DFT results

1. BiSbS₂I₂ [Pmn2₁, orthorhombic], +1.5% uniaxial strain along [100], other dimensions held: PBE+D3(BJ) lowest optical phonon at the zone centre (negative if imaginary) 27.70 cm⁻¹